- gaseous SiMe2(OiPr), name: isopropoxodimethylsilicon: G0W0@ωB97X-D3(BJ)//ωB97X-D3(BJ) (remark: not checked against measurements) binding energy of occupied level 13, counted from the highest, with levels of like energy grouped 15.1 eV, binding energy of occupied level 14, counted from the highest, with levels of like energy grouped 15.6 eV, binding energy of occupied level 15, counted from the highest, with levels of like energy grouped 17.4 eV, binding energy of occupied level 16, counted from the highest, with levels of like energy grouped 19.5 eV, binding energy of occupied level 17, counted from the highest, with levels of like energy grouped 22.3 eV, binding energy of occupied level 18, counted from the highest, with levels of like energy grouped 22.5 eV